the Rb + Bi system (two neutral atoms in free space) (lowest electronic state found, relative to the separate atoms) was studied in scalar-relativistic ωB97M-V (remark: not checked against measurements; lacks spin-orbit coupling, which matters here), where its interatomic potential at 1.8 Å equals 15.09 eV, its interatomic potential at 2 Å equals 7.372 eV, its interatomic potential at 2.2 Å equals 3.536 eV, its interatomic potential at 2.4 Å equals 1.646 eV, its interatomic potential at 2.6 Å equals 0.436 eV and its interatomic potential at 2.8 Å equals -0.335 eV.